Simulation summary

NaSbTeO6 (P312) was studied in r2SCAN, where its bulk modulus equals 67 GPa. Within PBEsol, harmonic, CsRbSe (P4/nmm) is found to have a lowest Γ-point optical phonon frequency (PBEsol, negative if imaginary) of 40 1/cm, a PBEsol maximum zone-center phonon frequency without the nonanalytic term of 107 1/cm, a PBEsol frequency of the softest cell-doubling mode (negative values denote imaginary modes) of 25 1/cm, a GGA-PBEsol frequency of the leading phonon instability (negative, 0 if absent) of 0 1/cm, an upper edge of the PBEsol phonon spectrum of 129 1/cm and an average phonon wavenumber in GGA-PBEsol of 69 1/cm. Within r2SCAN, Ca2Hg3Tl3 (Im-3m) is found to have a volume per atom of 26.3 Å^3/atom. LuHfN (P3m1) was studied in r2SCAN, where its volume per atom equals 16.7 Å^3/atom. Within a learned potential, on a structure that the potential relaxed and DFT didn't, ScVBO4 (Pnma) is found to have a mean atomic volume of the structure optimised with a machine-learned potential and not with DFT of 9.80 Å^3/atom, a ΔE_f with both energy and relaxation from an ML potential instead of DFT of -3.056 eV per atom and a machine-learned force field energy above the hull of competing phases (MLFF-optimised geometry, not optimised by DFT) of 10 meV per atom. KAuBr3 (I4/mmm) was studied in HSE06, where its calculated bandgap energy equals 0.47 eV. CrAsO3 (Pnma) was studied in r²SCAN+U, where its ρ equals 5.50 g cm⁻³. Experimentally, BeCO3 (phase not stated) has a formation enthalpy of -245 kcal/mol, or -2.12 eV/atom (298.15 K). Within a learned potential, on a structure that the potential relaxed and DFT didn't, BeCO3 (P63/m) is found to have a mean atomic volume of the structure optimised with a machine-learned potential and not with DFT of 11.68 Å^3/atom, a ΔE_f with both energy and relaxation from an ML potential instead of DFT of -1.999 eV per atom and a machine-learned force field energy above the hull of competing phases (MLFF-optimised geometry, not optimised by DFT) of 179 meV per atom. Within r2SCAN, KScBr4 (Pmmn) is found to have an E_f of -1.81 eV per atom. Within r2SCAN, K2LiLaP2 (P-4m2) is found to have a magnetization M of 0.00 Bohr magnetons per atom. Within r²SCAN+U+rVV10, V2SBr4 (C2/c) is found to have a ρ of 3.71 g cm⁻³ and a ΔE vs. competing phases of 86 meV per atom. Within r2SCAN, MnP-type PdSi is found to have a shear modulus of 67 GPa and a Young modulus of 176 GPa. CoCr4O10 (P42/mnm) was studied in r²SCAN+U, where its bulk modulus equals 245 GPa. Within HSE06 with 40% exact exchange, Ba2AuBi (Fm-3m) (share: 40) is found to have a HSE06 band gap with 40% exact exchange of 0.95 eV. YMgPd2 (Fm-3m) (compare: mixture) was studied in PBEsol, where its E_g (PBEsol) equals 0.00 eV. Within r²SCAN+rVV10, CdCr2Te4 (R-3m) is found to have a ρ of 6.69 g cm⁻³, a ΔE vs. competing phases of 91 meV per atom, an energy of cohesion of 3.07 eV per atom and a DOS(E_F) of 0.17 per eV per atom. Within HSE06, BaYCuSe3 (Cmcm) is found to have a calculated bandgap energy of 1.77 eV. Within PBE, Rb2Se3 (Cmc21) is found to have a magnetization M of 0.00 Bohr magnetons per atom. RbCrCl3 (P3121) was studied in PBE+U, where its magnetization M equals 0.80 Bohr magnetons per atom. Within r2SCAN, K2LaIrO6 (Fm-3m) is found to have a volume per atom of 15.4 Å^3/atom. AlOBr (P21/c) was studied in r²SCAN+D4, where its volume per atom equals 21.2 Å^3/atom. Sr3Ca3P4 (P3m1) (gap: HSE06, wavelength: 589, thickness: 500) was studied in r²SCAN with independent particles and HSE06's gap, at long wavelengths, where its long-wavelength refractive index (IPA) equals 2.46 and its static birefringence Δn (IPA) equals 0.041. Within r2SCAN, NaTlS2 (Pna21) is found to have a calculated bandgap energy of 1.52 eV. Within r²SCAN+rVV10, TlBiFe2O5 (P4/mmm) is found to have a volume per atom of 13.0 Å^3/atom.